Ag$_2$MnSiS$_3$Se [Cm, #8] by HLE16 -> hole conductivity effective mass (directional harmonic mean) 1.411 mₑ, highest spin magnetic moment among all atomic sites 4.568 μ_B
RbPS$_2$ [Cc, #9] by optPBE-vdW (remark: doubtful) -> hole conductivity effective mass (directional harmonic mean) 1.722 mₑ
YScGe2O7 [C2] by optB88-vdW -> hole conductivity effective mass (directional harmonic mean) 2.241 mₑ
CaBi2S4 [Cmcm] by GGA-PBEsol (remark: doubtful) -> hole conductivity effective mass (directional harmonic mean) 0.571 mₑ
BeZn$_4$Se$_5$ [I$\bar{4}$, #82] by MGGAC -> hole conductivity effective mass (directional harmonic mean) 0.384 mₑ
AuCu$_2$VSe$_4$ [P$\bar{4}$2m, #111] by PBEsol+U -> hole conductivity effective mass (directional harmonic mean) 0.511 mₑ
LaSbO$_4$ [I4$_1$/a, #88] by SG4 -> hole conductivity effective mass (directional harmonic mean) 3.732 mₑ, C$_{11}$ 191.6 GPa, C$_{12}$ 123.4 GPa, C$_{13}$ 72.51 GPa, C$_{33}$ 162.0 GPa
Ba$_4$ZnO$_5$ [I4, #79] by GGA-PBEsol -> hole conductivity effective mass (directional harmonic mean) 1.441 mₑ
Cd4SSeTe2 [I-42m, #121] by GGA-PBEsol -> hole conductivity effective mass (directional harmonic mean) 0.139 mₑ, G$_{Hill}$ 14.80 GPa, Hill-averaged Young's modulus 40.26 GPa, C$_{11}$ 60.41 GPa, C$_{12}$ 42.36 GPa, C$_{13}$ 41.80 GPa
LuTaO4 [Cmc21] by OFR2 -> hole conductivity effective mass (directional harmonic mean) 1.904 mₑ
Al6PSb5 [Pmm2] by LDA -> hole conductivity effective mass (directional harmonic mean) 0.283 mₑ
K$_4$GaI$_5$ [I4, #79] by GGA-PBEsol -> hole conductivity effective mass (directional harmonic mean) 1.061 mₑ, G$_{Hill}$ 6.19 GPa, Hill-averaged Young's modulus 15.96 GPa, C$_{11}$ 28.84 GPa, C$_{12}$ 7.61 GPa
RbSnInF$_6$ [P1, #1] by GGA-PBEsol -> hole conductivity effective mass (directional harmonic mean) 3.155 mₑ, G$_{Hill}$ 8.94 GPa, Hill-averaged Young's modulus 22.21 GPa, ν$_{VRH}$ 0.242, polycrystalline longitudinal elastic wave velocity v$_l$ 2.441 km s⁻¹
NaBiZr$_2$O$_6$ [R3, #146] by WC -> hole conductivity effective mass (directional harmonic mean) 3.229 mₑ
Li$_2$ZnSiSe$_2$S$_2$ [C2, #5] by r²SCAN -> hole conductivity effective mass (directional harmonic mean) 0.948 mₑ, G$_{Hill}$ 21.33 GPa, Hill-averaged Young's modulus 55.04 GPa, ν$_{VRH}$ 0.290, polycrystalline longitudinal elastic wave velocity v$_l$ 4.704 km s⁻¹
KICl2 [R-3m] by r²SCAN -> hole conductivity effective mass (directional harmonic mean) 1.359 mₑ